DFT results

formula, symmetry, case, functional, remark, result
HfSn3Se8, -, "sheet, +2% in-plane biaxial strain", DFT (LDA), doubtful: the gap is so narrow that the bands may be crossed or inverted, calculated band gap E_g 0.02 eV
Mn3FeCo12, P4/mmm, -, PET-OMat-S (machine-learned potential), -, single-crystal elastic constant C44 216.8 GPa